Simulation summary

With rev-vdW-DF2, we obtain for the band of the wag of CH2 bonded to C and N (mixed with the umbrella of CH3 bonded to C; 2 modes per cell) at the reacting site before the step O-SiH2(NEt2)* + H2O → O-SiH2(OH)* + HNEt2 (earlier: SiH2(NEt2)2 binds at O-H and loses NEt2 as HNEt2) on amorphous InGaZnO<sub>4</sub> slab bearing 6.9 OH per square nanometer of surface (in-plane cell area of 1.2 nm²) (remark: not checked against measurements; one small patch, and a learned potential made the glass) an out-of-plane IR intensity per cell of 6.7 km/mol.
With rev-vdW-DF2, we obtain for cyclo[CH2CHCHCHCHCH] adsorbed on Al/Ru-terminated RuAl(110) (remark: this method missed its lab check) a formation energy relative to CH<sub>4</sub>(g) and H<sub>2</sub>(g) of 4.59 eV.
With PBEsol on HSE06 geometries, we obtain for La-site Mn in hexagonal La<sub>2</sub>O<sub>3</sub> (space group P-3m1, #164) (charge +2, spin 1, about C3v symmetry, nucleus: La with 7 O at 2.35 to 2.73 Å, 4.03 Å from the atom with the most spin, mean of 6 alike) (remark: hardly checked against measurements for such a metal; the isotropic part lacks core polarization) a ¹³⁹La Fermi contact hyperfine coupling of 1.50 MHz and an anisotropic HF constant b of ¹³⁹La (defined by A∥ = a + 2b) of -0.25 MHz.
With r2SCAN+rVV10, we obtain for the etch step *Ga + *NH + HF(g) + H2O(g) → *Ga-F + *NH-H + H2O(g) (HF splitting its H-F bond over Ga and NH, with H2O as the proton's relay) on GaN(10-10), with one F on each top Ga and one H on each top N (0.99 nm² cell) a highest occupied orbital energy of the initial slab on the absolute vacuum scale of -8.09 eV and a pre-reaction lowest unoccupied energy level of the slab with respect to vacuum of -5.20 eV.